Calculated properties

Compound  System  Functional  Remark  B(attacked)–O(leaving) distance [Å]  Interatomic distance from the attacked B center to the O of the reacting molecule [Å]  d(O_molecule–H_transferred) [Å]  Leaving O–transferred H separation [Å]
borophosphosilicate glass with a 3:2:14 molar ratio of boron to phosphorus to silicon (model composition Si28B6P4O75)  reaction B-O + CH3OH → B-OCH3 + H-O of one molecule with one B-O bond, a single B–O bond of 1.38 Å picked for a low-lying TS, where the attacked B has 3 O neighbours and the leaving O has 1 B and 1 Si, inclined at 127° to the bond, with the molecule nearby before it reacts  r2SCAN+rVV10  the glass is a bond-switching model  1.42  1.87  0.97  2.38